Calculated properties

trigonal Ti4Be2C5 in P-3m1, No. 164
functional: r²SCAN
magnetic moment per atom: 0.0 Bohr magnetons per atom

monoclinic IrZnAs in C2/m, No. 12
functional: r²SCAN
density: 11.23 g/cm^3
decomposition energy (negative if stable): 201 meV atom⁻¹
cohesion energy: 4.05 eV atom⁻¹
electronic DOS g(EF): 0.39 per eV per atom

hexagonal Al5C3N in P6_3/mmc, No. 194
functional: r²SCAN
magnetic moment per atom: 0.0 Bohr magnetons per atom

tetragonal ordered ZrSn0.5Ge0.5Te in P4/nmm, No. 129
functional: r²SCAN
modulus of rigidity: 59 GPa
E-modulus: 147 GPa

K2CaTe2 in I41/acd
functional: r2SCAN+rVV10
V/N: 42 Å^3/atom

rhombohedral BiGaSe2 in R-3m, No. 166
functional: r2SCAN+rVV10
Drude plasma frequency for E ∥ a: 5.48 eV
b-axis plasma frequency: 5.48 eV
plasma energy along the c direction: 1.02 eV
highest Drude plasma frequency along any direction: 5.48 eV

monoclinic ThSi3O8 in C2/m, No. 12
functional: r2SCAN with the gap of HSE06, with independent particles
highest principal refractive index n_max (λ → ∞): 1.78
single-oscillator energy E0: 13.1 eV

tetragonal TiPt5Cd2 in P4/mmm, No. 123
functional: r²SCAN
modulus of rigidity: 75 GPa
E-modulus: 199 GPa

KNi2CoO6 in Cmcm, (001) surface, no spin
functional: r2SCAN+U
remark: may be polar
surface energy per unit area: 1.1 J m-2

rhombohedral HfTaN2 in R-3m, No. 166
functional: r²SCAN
incompressibility: 316 GPa

monoclinic Ag3Au3Ge10P12 in C2, No. 5, (112)-oriented surface
functional: r2SCAN+rVV10
remark: may be polar
surface energy per unit area: 1.0 J m-2

rhombohedral PF3 in R3m, No. 160
functional: r2SCAN+rVV10
calculated bandgap: 6.1 eV

monoclinic Ca4SnTe5 in C2/m, No. 12
functional: r²SCAN
density: 4.66 g/cm^3
decomposition energy (negative if stable): 21 meV atom⁻¹
cohesion energy: 3.87 eV atom⁻¹

trigonal Al4SiSe3 in P-3m1, No. 164
functional: a learned potential, on a structure that the potential relaxed and DFT didn't
MLIP-relaxed volume (no DFT relaxation): 23.29 Å^3/atom
E_f (MLIP energy and geometry, not DFT-relaxed): -0.542 eV atom⁻¹
energy relative to competing phases from a machine-learning potential, on a geometry optimized with the potential but not with DFT: 131 meV atom⁻¹

hexagonal SrCo2Ga3Al6 in P6/mmm, No. 191
functional: r²SCAN
room-temperature resistivity: 14 μΩ-cm

triclinic CdIn7Ga2ON9 in P1, No. 1
functional: r2SCAN with the gap of HSE06, with independent particles
extinction coefficient k of the film at 193 nm: 1.18
Re(ñ) of the film at 193 nm: 2.21

monoclinic MgAl2TiN4 in Pc, No. 7
functional: r²SCAN
magnetic moment per atom: 0.0 Bohr magnetons per atom

orthorhombic LaNi2CuZn2 in Cmmm, No. 65
functional: GGA-PBEsol
modulus of rigidity: 44 GPa
E-modulus: 117 GPa

monoclinic Sm2NiTiO6 in P2_1/c, No. 14
functional: r2SCAN+U
formation energy per atom: -3.2 eV atom⁻¹

triclinic ordered SrZr0.5Ti0.5B2O6 in P-1, No. 2, gap: HSE06, wavelength: 589, thickness: 500
functional: r²SCAN
calculated Kane energy at the minimum direct band gap: 0.00 eV

orthorhombic TiO(SeO3) in P2_12_12_1, No. 19
functional: r2SCAN+rVV10
formation energy per atom: -2.1 eV atom⁻¹

triclinic TaFe2Ru9Ga2Al4 in P-1, No. 2
functional: r²SCAN
formation energy per atom: -0.5 eV atom⁻¹

Mg2GeSe4 in I-42m
functional: r2SCAN+rVV10
incompressibility: 32 GPa

tetragonal MoTc4BeSi2 in I4/mcm, No. 140, (101)-oriented surface
functional: r²SCAN
surface energy per unit area: 2.4 J m-2